First-principles data

With r2SCAN+rVV10, we obtain for a (0001)-oriented surface of Sr3(BO3)2 [#167] an ionization potential (IP) of 4.78 eV.